Calculated properties

## Sr$_2$C$_{13}$O$_2$ [P321, trigonal]
r2SCAN+rVV10 results
barrier to sliding: 0.02 meV/Å²
barrier to sliding, at the harder gap if there are two: 0.02 meV/Å²